With r²SCAN, we obtain for LaGaMoO6 (P21/m) a calculated band gap of 2.66 eV. Calculations on the francium bismuth copper fluoride Fr2BiCu3F11 (Cm) with r²SCAN+U yield a calculated band gap of 2.35 eV. Calculations on epsilon-titanium(II) oxide with r²SCAN+U yield a calculated band gap of 0.00 eV. Calculations on AlZrMoS5 (Cm) with r²SCAN yield a calculated band gap of 0.80 eV. Calculations on MgB4O7 (P6122) with HSE06 yield a calculated band gap of 9.20 eV. With r²SCAN+rVV10, we obtain for the copper zinc tin oxide Cu2ZnSnO4 (P2/c) a calculated band gap of 0.72 eV. Calculations on CaCO3 (C2221) with DD-r²SCANH yield a calculated band gap of 9.71 eV. With HSE06, we obtain for Sc2Zr5O10Se2S (R3m) a calculated band gap of 1.84 eV. Calculations on intermetallic Cu11Zn13 (Pmm2) (spin-restricted) with r²SCAN yield a calculated band gap of 0.00 eV. With HSE06, we obtain for the silver beryllium fluoride Ag2BeF6 (P2/c) a calculated band gap of 3.08 eV. Calculations on CsScGeI6 (F-43m) with HSE06 yield a calculated band gap of 2.59 eV. Calculations on the bismuth scandium tin oxide BiScSnO5 (Pbam) with r²SCAN+rVV10 yield a calculated band gap of 3.30 eV. Calculations on Sr4Ca2Pb2NF (I4/mmm) with r²SCAN yield a calculated band gap of 0.00 eV. With r²SCAN, we obtain for intermetallic Mn9Fe (P4/mmm) a calculated band gap of 0.00 eV. With r²SCAN+rVV10, we obtain for GdBrCl (R3m) a calculated band gap of 0.64 eV. Calculations on the barium yttrium silver telluride BaYAgTe3 (Cmcm) with an optimally tuned hybrid with spin-orbit coupling yield a calculated band gap of 1.45 eV. Calculations on CaC2 (P42/mnm) with HSE06 yield a calculated band gap of 3.20 eV. Calculations on the strontium magnesium germanide SrMg2Ge (Cmcm) with r²SCAN yield a calculated band gap of 0.00 eV. With r²SCAN, we obtain for Ba3RuO5 (P21/m) a calculated band gap of 0.00 eV. With r²SCAN+rVV10, we obtain for the zinc indium chromium sulfide Zn2InCrS5 (I4122) a calculated band gap of 1.01 eV. Calculations on KSrSb (P4/nmm) with G0W0 with spin-orbit coupling yield a calculated band gap of 2.22 eV. Calculations on the terbium titanium tantalum nitride TbTiTaN4 (P21/c) with r²SCAN (remark: 4f levels left out) yield a calculated band gap of 1.05 eV. Calculations on the lithium strontium molybdenum oxide LiSr3MoO6 (C2/c) with HSE06 yield a calculated band gap of 1.37 eV. With r²SCAN, we obtain for the calcium ruthenium oxide CaRu2O4 (P21/c) (spin-restricted) a calculated band gap of 0.29 eV. Calculations on SbSe3 (C2) with r²SCAN+rVV10 yield a calculated band gap of 0.00 eV. With r²SCANh, we obtain for PbTiTeO6 (P-31c) a calculated band gap of 2.55 eV. With HSE06+D3, we obtain for the zinc iron aluminum telluride Zn3Fe2Al4Te12 (I-42m) a calculated band gap of 1.18 eV. With G0W0 with spin-orbit coupling, we obtain for sodium tetratungstate (P-1) a calculated band gap of 4.47 eV. Calculations on the iron gallium oxide Fe21Ga7O40 (P1) with r²SCAN+U yield a calculated band gap of 0.65 eV. Calculations on intermetallic VAl (Cmmm) with r²SCAN yield a calculated band gap of 0.00 eV. With r²SCAN, we obtain for the lanthanum manganese silicide LaMn2Si2 (I4/mmm) a calculated band gap of 0.00 eV. Calculations on Zr2GeO6 (C2/c) with r²SCAN yield a calculated band gap of 4.28 eV.